Computed values

formula	system	functional	remark	result
ferroelectric orthorhombic HfO2	magnesium-on-hafnium substitution (Mg_Hf), μ_tot(q = 0) = 0 μB, μ_tot(q = -1) = 1 μB	HISS	one charge is never the lowest (negative U); from an extrapolated curve; such values missed their lab check	relaxation energy (charge 0, from the geometry of charge -1) 3.80 eV
polar orthorhombic Hf0.5Zr0.5O2 (space group Pca2_1) with 6.25% of the cations replaced by Ba and 6.25% by W	fully relaxed, one Hf14Zr14Ba2W2O64 special quasirandom structure (SQS), single-domain, x_1 along the long axis and x_3 along P, with P referenced to fluorite	r2SCAN	not checked against measurements	elastic constant C44 70 GPa; elastic constant C55 48 GPa; elastic constant C66 78 GPa